Within r2SCAN meta-GGA, monoclinic In2Al6AsPSb6 (Cm, monoclinic) is found to have a volume of 28.7 Å^3/atom. Within DFT (PBEsol), tetragonal AgCu5 (P4/mmm, tetragonal) is found to have a volume of 12.3 Å^3/atom. tetragonal Ti3Au4 (I4/mmm, tetragonal) was studied in DFT (PBEsol), where its volume equals 16.4 Å^3/atom. Ti4C3O (R-3m) was studied in r2SCAN meta-GGA, where its volume equals 10.2 Å^3/atom. triclinic SnSi6Ge5 (P1, triclinic) was studied in GFN1-xTB (tight binding), where its volume equals 21.2 Å^3/atom. Within PET-MAD-S 1.6 (machine-learned potential), tetragonal Ga2GeTe (I-42d, tetragonal) is found to have a volume of 26.4 Å^3/atom. cubic MgZrRhZn (F-43m, cubic) was studied in DFT (PBEsol), where its volume equals 16.5 Å^3/atom. GaAl4AsSb4 (R3m) was studied in DFT (PBEsol), where its volume equals 27.9 Å^3/atom.